Computed values

Within optB86b-vdW, NiPt2Cu2Ga [P2/m] (remark: doubtful: it includes the strain energy of another functional's geometry) is found to have an E_mix (ref. Ni3Cu2Ga and Pt3Cu2Ga, both Cmmm) of -18.51 meV per atom.